Simulation summary

Compound  Symmetry  Theory  Result
Ni2Pd3Pt5  P4/mmm  r2SCAN  maximum on-site magnetic moment 1.05 μ_B; J_s 0.40 T; absolute spin polarisation at the Fermi level 56 %; FM stabilisation energy against the most favourable competing order 42 meV per magnetic atom
tetragonal As1 B2 Co5  I4/mcm, #140  r2SCAN  maximum on-site magnetic moment 1.40 μ_B; J_s 0.89 T; absolute spin polarisation at the Fermi level 8 %; FM stabilisation energy against the most favourable competing order 6 meV per magnetic atom
trigonal Ga2 Ni6 O9  P-31m, #162  HSE06  maximum on-site magnetic moment 1.67 μ_B; J_s 0.00 T; FM stabilisation energy against the most favourable competing order -57 meV per magnetic atom
MoSi14PN32  P1  r2SCAN  maximum on-site magnetic moment 1.55 μ_B; J_s 0.00 T; FM stabilisation energy against the most favourable competing order -2 meV per magnetic atom